Computed values

(101) surface of α-cristobalite SiO<sub>2</sub> with 4.9 Q³ silanols/nm², band of the Si-O stretch of O bonded to Hf and Si (one mode per cell) at the reacting site after the step O-H* + Hf(MeCp)2Me(OMe) → O-Hf(MeCp)2Me* + MeOH, cell area 1.6 nm² | PBEsol (remark: not checked against measurements; the product may have lower forms) | surface-normal component of the infrared intensity per cell 300 km/mol